DFT results

[PET-OMAD-S (machine-learned potential)] Pb2SnS3 (Pmmn), +0.5% biaxial strain in the (001) plane: energy relative to the unstrained cell = 0.568 meV/atom, mean in-plane stress, positive in tension = 0.707 GPa
[rVV10] C5Cl3MnO5Sn (P2_1/c): computed smallest direct gap = 3.080 eV
[PBEsol+DMFT] Ta3TiC4 (Pm-3m): largest lasting moment of a d shell in the paramagnet = 0.054 μB, largest instantaneous moment of a d shell = 1.503 μB, mass enhancement of the quasiparticles = 1.024
[PET-OMAD-S (machine-learned potential)] Mg2Zn3S4Se (Imm2): formation energy = -1.01 eV per atom
[HSE06] PtAuO2 (P2/m), -3% uniaxial strain along [001], other dimensions held: computed band gap = 0.00 eV
[r2SCAN] TiCrAs2 (Pmc2_1) (remark: doubtful): formation energy = -0.72 eV per atom
[rev-vdW-DF2] TiW2O8 (P-3m1): computed band gap = 2.41 eV
[WC] HgScAu (P6_3/mmc) (remark: doubtful: it includes the strain energy of another functional's geometry): energy relative to the P-62m structure = -32.55 meV/atom
[r2SCAN] RuRh2Al3 (P-3m1): density of states within about 0.2 eV of the Fermi level = 0.185 states/eV per atom
[r²SCAN+rVV10] GeSnSeTe (P6_3mc): formation energy = -0.07 eV per atom
[r²SCANh] Li3NbS2Se2 (Cmm2), +0.8% biaxial strain in the (100) plane: computed band gap = 3.43 eV
[HSE06] Sc3Sn2N4 (R-3m): formation energy = -0.84 eV per atom
[WC] Li3VO4 (lithium orthovanadate) (P2/c) (remark: doubtful: it includes the strain energy of another functional's geometry): formation energy = -2.41 eV per atom
[r2SCAN] ZnPd2In (P4/mmm): density of states within about 0.2 eV of the Fermi level = 0.390 states/eV per atom, mean Fermi velocity = 7.570 10⁵ m/s, shear modulus (Hill average) = 33.97 GPa, Young's modulus (Hill average) = 94.52 GPa, energy relative to the Fm-3m structure = -1.42 meV/atom, Poisson's ratio (Hill average) = 0.391
[PBEsol] LaRuIrAsP (C222_1): density of states within about 0.4 eV of the Fermi level = 0.528 states/eV per atom
[PBEsol] Ni5Au (P4/mmm): lowest optical phonon at the zone centre (negative if imaginary) = 78.38 cm⁻¹
[r²SCAN+SOC] Ti4W5 (P-3m1): density of states within about 0.2 eV of the Fermi level = 1.210 states/eV per atom
[mBEEF] TaFeRh6 (P4/mmm): density of states within about 0.2 eV of the Fermi level = 0.600 states/eV per atom, spin polarisation near the Fermi level = 13.32 %, largest spin moment on one atom = 3.392 μB
[BEEF-vdW] Fe5CoGa2 (Pbam): density of states within about 0.4 eV of the Fermi level = 0.688 states/eV per atom, spin polarisation near the Fermi level = -62.44 %, largest spin moment on one atom = 2.427 μB
[PBEsol] CrTiF5 (Immm) (remark: without LO-TO splitting): highest zone-center phonon frequency = 595 cm⁻¹
[PET-OMat-S (machine-learned potential)] Ba4CuAgAu2O8 (I4/mmm), at 7.5 GPa: volume = 16.8 Å³ per atom
[BEEF-vdW] Pb2Mg2SSe3 (P4mm): lowest optical phonon at the zone centre (negative if imaginary) = -90.67 cm⁻¹
[r2SCAN] AgCu2MnSe4 (Aem2): computed band gap = 0.00 eV
[HSE06] NbFeNi (Pma2): density of states within about 0.4 eV of the Fermi level = 0.615 states/eV per atom, spin polarisation near the Fermi level = 7.30 %, largest spin moment on one atom = 3.234 μB